Computed values

DFT-r2SCAN predicts that trigonal AlIn$_{2}$Ga$_{3}$As$_{6}$ (aluminum indium gallium arsenide) (space group P31m) has an enthalpy of formation of -0.4 eV atom⁻¹.

SevenNet-l3i5 (machine-learned potential) predicts that monoclinic YSc$_{4}$AlIn$_{2}$N$_{8}$ (space group Pm) has an enthalpy of formation of -1.2 eV atom⁻¹.

DFT-PBEsol predicts that ZrVP (space group Pnma) has an enthalpy of formation of -1.2 eV atom⁻¹.

SevenNet-l3i5 (machine-learned potential) predicts that Co8IrAg2Cu (space group Pm) has an enthalpy of formation of 0.2 eV atom⁻¹.

PBE+D3(BJ) predicts that orthorhombic AsNbO$_{4}$ (space group Pmn2$_{1}$) has an enthalpy of formation of -1.9 eV atom⁻¹.

PBE+D3(BJ) predicts that HfTi2ZrS8 (space group P2/m) has an enthalpy of formation of -1.5 eV atom⁻¹.

PET-OMat-S (machine-learned potential) gives monoclinic Ni$_{3}$Sn$_{2}$Bi$_{2}$ intermetallic (space group C2/m) an enthalpy of formation of -0.1 eV atom⁻¹.

DFT-PBEsol gives In5GaAs2PSb3 (space group Pm) an enthalpy of formation of -0.1 eV atom⁻¹.